DFT results

1. Rh(100) + 7.0 Br/nm² (adsorbed on the bare surface), surface unit cell of 1.15 nm²: r²SCAN+rVV10 (remark: from a provisional projection; its electronic state is in doubt; r2SCAN+rVV10's magnetism here may be an artefact) back-bond strength as mean ICOHP before modification, Rh–Rh bonds that stay intact at surface Rh bonding to 2 added Br -1.33 eV, mean ICOHP of the intact Rh–Rh back bonds after modification, for surface Rh bonded to 2 added Br -1.20 eV